* monoclinic Al₂GaB₃N₆ (Cm), uniaxially strained by +1.5% along [100]: DFT (PBEsol) longest Ga bond length in the first coordination shell 1.901 angstrom, average transverse strain -0.328 %
* orthorhombic yttrium gallium oxide Y₃GaO₆ (Cmc2₁), uniaxially strained by +1% along [001]: DFT (PBEsol) longest Ga bond length in the first coordination shell 1.878 angstrom, average transverse strain -0.265 %
* monoclinic ordered Ga₁.₅Al₀.₅O₃ (Cm), -0.5% (001) biaxial strain: DFT (PBEsol) longest Ga bond length in the first coordination shell 2.061 angstrom, ε⊥ (normal to the (001) plane) 0.320 %
* beta-Ga₂O₃, uniaxially strained by +3% along [100]: DFT (PBEsol) longest Ga bond length in the first coordination shell 2.069 angstrom, average transverse strain -0.891 %
* Ga3AlAs4 (Pmm2): DFT (PBEsol) longest Ga bond length in the first coordination shell 2.456 angstrom
* monoclinic ordered Ga₀.₅Al₀.₅As (Cm), uniaxially strained by -1.5% along [100]: DFT (PBEsol) longest Ga bond length in the first coordination shell 2.465 angstrom, average transverse strain 0.328 %
* monoclinic gallium aluminum phosphide GaAl₆P₇ (Cm), -1% (010) biaxial strain: DFT (r2SCAN) longest Ga bond length in the first coordination shell 2.365 angstrom, ε⊥ (normal to the (010) plane) 0.619 %
* Ga5AlN6 (Cm), at 7.5 GPa: DFT (PBE) longest Ga bond length in the first coordination shell 1.962 angstrom, volumetric strain -3.858 %
* monoclinic magnesium copper gallium oxide Mg₄CuGaO₆ (P2/m), under 2 GPa: DFT (PBEsol) longest Ga bond length in the first coordination shell 1.898 angstrom, volumetric strain -1.406 %
* monoclinic Al₂GaP₂As (Cm), +2% (001) biaxial strain: DFT (PBE) longest Ga bond length in the first coordination shell 2.495 angstrom, ε⊥ (normal to the (001) plane) -0.816 %
* orthorhombic ordered ScGa₀.₅Al₀.₅ (Cmmm), +2.4% (100) biaxial strain: DFT (PBE) longest Ga bond length in the first coordination shell 3.220 angstrom, ε⊥ (normal to the (100) plane) -2.012 %
* orthorhombic Al₃Ga₃P₄As₂ (Pmm2), uniaxially strained by +2% along [010]: DFT (PBE) longest Ga bond length in the first coordination shell 2.464 angstrom, average transverse strain -0.467 %
* orthorhombic ordered Ga₀.₇₅Al₀.₂₅Sb (Amm2), uniaxially strained by -1% along [010]: DFT (LDA) longest Ga bond length in the first coordination shell 2.632 angstrom, average transverse strain 0.249 %
* monoclinic ordered In₀.₅Ga₀.₅Se₀.₅Te₀.₅ (Cm), -1.5% (100) biaxial strain: DFT (PBEsol) longest Ga bond length in the first coordination shell 3.003 angstrom, ε⊥ (normal to the (100) plane) 1.249 %
* orthorhombic gallium aluminum arsenide GaAl₂As₃ (Cmcm), under 4 GPa: DFT (PBE) longest Ga bond length in the first coordination shell 2.474 angstrom, volumetric strain -5.872 %
* GaAlN2 (Cm), +1% uniaxial strain along [010]: DFT (PBEsol) longest Ga bond length in the first coordination shell 1.963 angstrom, average transverse strain -0.248 %
* orthorhombic Ta-Ni-Cu-Ga compound TaNi₃Cu₃Ga (Pmmm), uniaxially strained by -1.6% along [100]: DFT (PBEsol) longest Ga bond length in the first coordination shell 2.641 angstrom
* monoclinic scandium gallium nitride Sc₂GaN₃ (C2/m), uniaxially strained by -1% along [100]: DFT (PBE) longest Ga bond length in the first coordination shell 2.299 angstrom, average transverse strain 0.247 %
* In2AlGaO6 (Cm), +1.5% biaxial strain in the (100) plane: DFT (PBEsol) longest Ga bond length in the first coordination shell 1.921 angstrom, ε⊥ (normal to the (100) plane) -1.349 %
* monoclinic gallium aluminum nitride Ga₂AlN₃ (Cm), +4.5% (100) biaxial strain: DFT (PBEsol) longest Ga bond length in the first coordination shell 2.002 angstrom, ε⊥ (normal to the (100) plane) -3.220 %
* GaAlSb2 (Cm), +0.8% uniaxial strain along [001]: DFT (LDA) longest Ga bond length in the first coordination shell 2.640 angstrom, average transverse strain -0.235 %
* monoclinic ordered Ga₀.₅Al₀.₅P (Cm), +1.6% (001) biaxial strain: DFT (PBEsol) longest Ga bond length in the first coordination shell 2.383 angstrom, ε⊥ (normal to the (001) plane) -1.250 %
* orthorhombic GaTlPAs (Pmm2), uniaxially strained by +2% along [001]: DFT (PBEsol) longest Ga bond length in the first coordination shell 2.472 angstrom, average transverse strain -0.660 %
* orthorhombic ordered TiGa₀.₂₅Al₀.₇₅ (Pmmm), +1% (010) biaxial strain: DFT (PBE) longest Ga bond length in the first coordination shell 2.853 angstrom, ε⊥ (normal to the (010) plane) -0.680 %